DFT results

Crystal	Symmetry	Case	Method	Result
Mo5Ge3C	P63/mcm	N(C), 1 of 4 replaced	HISS	average DOS within approximately ±0.4 eV of the Fermi level 0.448 states/eV per atom
L10 CoPt	-	In(Pt), 1 of 16 replaced	r2SCAN+rVV10	average DOS within approximately ±0.4 eV of the Fermi level 0.813 states/eV per atom; DOS spin polarization near EF -65.61 %; net spin magnetization integrated over the cell 38.45 Bohr magnetons; maximum site-projected spin moment 2.173 Bohr magnetons
Ti6GaSn2	P31m	neutral H interstitial, 27-atom cell	DFT-r2SCAN	average DOS within approximately ±0.4 eV of the Fermi level 0.774 states/eV per atom
La2Ni4GaSi3	P-4m2	-	DFT (LDA)	average DOS within approximately ±0.4 eV of the Fermi level 0.707 states/eV per atom
Au5GaSn4	P1	In substituting for Sn (site 2 of 4), 1 in 12	DFT-r2SCAN	average DOS within approximately ±0.4 eV of the Fermi level 0.371 states/eV per atom
Mg2Y3Ag	P4/mmm	neutral Mg vacancy, 24-atom cell	DFT-PBEsol	average DOS within approximately ±0.4 eV of the Fermi level 1.060 states/eV per atom
orthorhombic Cu2GeSe3	Imm2	Zn substituting for Cu, 10% Zn	DFT-r2SCAN	average DOS within approximately ±0.4 eV of the Fermi level 0.158 states/eV per atom
Fe2CoPt	I-4m2	Fe(Pt)^{×}, cell size N_atoms = 36	DFT-PBEsol	average DOS within approximately ±0.4 eV of the Fermi level 1.095 states/eV per atom; DOS spin polarization near EF -35.99 %; maximum site-projected spin moment 2.732 Bohr magnetons
CoNi7	P-6m2	-	DFT-PBEsol	average DOS within approximately ±0.4 eV of the Fermi level 1.496 states/eV per atom; DOS spin polarization near EF -71.47 %; maximum site-projected spin moment 1.795 Bohr magnetons
Zr3Co2In3	P31m	neutral N interstitial, 24-atom cell	DFT-HSE06	average DOS within approximately ±0.4 eV of the Fermi level 0.314 states/eV per atom
Ag5Cu2	I4/mmm	-	TM	average DOS within approximately ±0.4 eV of the Fermi level 0.283 states/eV per atom
ZrCuGe	I4/mmm	-	DFT-HSE06	average DOS within approximately ±0.4 eV of the Fermi level 0.246 states/eV per atom